DFT (PBEsol) predicts that HfZr₃Al₄N₈ in #164 (remark: doubtful: it includes the strain energy of another functional's geometry) has an excess enthalpy over a mechanical mixture of P3̄m1 ZrAlN₂ and P3̄m1 HfAlN₂ of -1.158 meV atom⁻¹.